Simulation summary

1. Zr2NbCN2 (Imm2): GGA-PBEsol E<sub>f</sub> -1.5 eV atom⁻¹